W (Im3̄m), randomly placed Ti atoms on W sites, 6.0 for every 100 atomic sites of the perfect crystal
functional: LDA on PBEsol geometries
electronic density of states at the Fermi energy, N(E_F): 0.39 states/(eV atom)

Pd₂Al₃ (P3̄m1), free-standing 3 nm thick (10-10) film, 25-atomic-layer slab with two Al-terminated surfaces
functional: PBEsol + non-self-consistent spin-orbit coupling on rescaled r²SCAN geometries
electronic density of states at the Fermi energy, N(E_F): 0.244 states/(eV atom)

OsAl (Pm3̄m), free-standing 0.83 nm diameter [100] nanowire, wire stoichiometry Al₆Os₆, 12 atoms in the 1D unit cell
functional: RPBE on rescaled r²SCAN geometries
remark: functionals differ widely on its moments; its moments gain little, and may vanish with more k-points
electronic density of states at the Fermi energy, N(E_F): 0.967 states/(eV atom)

NiAl (Pm3̄m), randomly placed Ti atoms on Al sites, 24% of Al sites, equivalent to 11.8 per 100 total lattice sites
functional: r²SCAN on PBEsol geometries
electronic density of states at the Fermi energy, N(E_F): 0.46 states/(eV atom)

CoSi₂ (Fm3̄m), randomly placed Rh atoms on Co sites, 36% of Co sites, equivalent to 12.1 per 100 total lattice sites
functional: PBEsol
electronic density of states at the Fermi energy, N(E_F): 0.31 states/(eV atom)

amorphous solid Mo₃₀Si₄₅C₂₅, structure obtained by quenching the liquid
functional: LDA on PBEsol geometries
remark: some light atoms bonded to each other; a learned potential made the glass
Fermi-level density of states: 0.39 states/(eV atom)

Ta (Im3̄m), randomly placed Br atoms on Ta sites, 6.0 for every 100 atomic sites of the perfect crystal
functional: r²SCAN on PBEsol geometries
electronic density of states at the Fermi energy, N(E_F): 1.0 states/(eV atom)

CoSi (P2₁3), randomly placed interstitial O atoms, c = 6.2/100 per lattice site, FM starting guess
functional: LDA on PBEsol geometries
electronic density of states at the Fermi energy, N(E_F): 0.36 states/(eV atom)

Cu (Fm3̄m), randomly placed Nb atoms on Cu sites, 12.0 for every 100 atomic sites of the perfect crystal
functional: r²SCAN on PBEsol geometries
electronic density of states at the Fermi energy, N(E_F): 0.45 states/(eV atom)

CuAl₂ (I4/mcm), randomly placed Ar atoms on Al sites, 9% of Al sites, equivalent to 6.2 per 100 total lattice sites
functional: r²SCAN on PBEsol geometries
remark: the lattice partly rebuilt itself on relaxing; a cell changed shape, which a film might not allow; not fully relaxed
electronic density of states at the Fermi energy, N(E_F): 0.30 states/(eV atom)

Al (Fm-3m), randomly placed Zn atoms on Al sites, 25.0 per 100 lattice sites
functional: PBEsol
electronic density of states at the Fermi energy, N(E_F): 0.38 states/(eV atom)

amorphous solid Ru₇₂Si₁₈O₁₀, structure obtained by quenching the liquid
functional: PBEsol
remark: its elements have begun to separate, so it may depend on the cell's size; a learned potential made the glass
Fermi-level density of states: 0.81 states/(eV atom)

Zr₃Al (Pm3̄m), randomly placed Al vacancies, 23% of Al sites, equivalent to 5.8 per 100 total lattice sites
functional: r²SCAN on PBEsol geometries
electronic density of states at the Fermi energy, N(E_F): 0.76 states/(eV atom)

Os2Al3 (I4/mmm), free-standing 0.36 nm thick (101) film, 6 atomic layers, both faces Al-terminated and cut 0.59 Å above the next Al layer
functional: RPBE on rescaled r²SCAN geometries
electronic density of states at the Fermi energy, N(E_F): 0.470 states/(eV atom)

amorphous solid Co₂Si, rapid quench from the liquid, moments initialised ferromagnetically
functional: PBEsol
remark: a learned potential made the glass
Fermi-level density of states: 0.97 states/(eV atom)
energy above the Pnma crystal: 0.184 eV/atom

amorphous solid Ta₇₂Ti₁₈N₁₀, structure obtained by quenching the liquid
functional: LDA on PBEsol geometries
remark: a learned potential made the glass
Fermi-level density of states: 0.86 states/(eV atom)

amorphous solid Ti₆₀Si₁₅N₂₅, structure obtained by quenching the liquid
functional: LDA on PBEsol geometries
remark: a learned potential made the glass
Fermi-level density of states: 0.67 states/(eV atom)

Ir (Fm3̄m), randomly placed Re atoms on Ir sites, 12.0 for every 100 atomic sites of the perfect crystal
functional: r²SCAN on PBEsol geometries
electronic density of states at the Fermi energy, N(E_F): 0.79 states/(eV atom)

HfN (Fm3̄m), free-standing 0.43 nm diameter [110] nanowire, wire stoichiometry Hf₂N₂, 4 atoms in the 1D unit cell
functional: PBEsol on rescaled r²SCAN geometries
remark: another spin state competes
electronic DOS per atom at the Fermi energy (smearing applied, Fermi energy in the bandgap): 0.0006 states/(eV atom)

RuSi (Pm3̄m), randomly placed C atoms on Ru sites, 12% of Ru sites, equivalent to 6.1 per 100 total lattice sites
functional: PBEsol
remark: the lattice partly rebuilt itself on relaxing
electronic density of states at the Fermi energy, N(E_F): 0.23 states/(eV atom)

amorphous solid Ta₃₆Ti₅₄N₁₀, structure obtained by quenching the liquid
functional: LDA on PBEsol geometries
remark: a learned potential made the glass
Fermi-level density of states: 1.1 states/(eV atom)

Ta₂Si (I4/mcm), free-standing 1.17 nm thick (101) film, atomic layers: 18, termination: Ta on Si (both surfaces), as-cut outer layer spacing: 0.34 Å
functional: r2SCAN
electronic density of states at the Fermi energy, N(E_F): 0.745 states/(eV atom)

OsSi (Pm3̄m), free-standing 0.94 nm diameter [100] nanowire, wire stoichiometry Os₈Si₈, 16 atoms in the 1D unit cell
functional: RPBE on rescaled r²SCAN geometries
remark: functionals differ widely on its moments; its moments gain little, and may vanish with more k-points
electronic density of states at the Fermi energy, N(E_F): 0.788 states/(eV atom)

Al₃Hf (I4/mmm), free-standing 0.48 nm diameter [110] nanowire, D0_22, 6-atom repeat unit (Al₄Hf₂)
functional: PBEsol on rescaled r²SCAN geometries
remark: partly reconstructed from the ideal cut
electronic density of states at the Fermi energy, N(E_F): 0.490 states/(eV atom)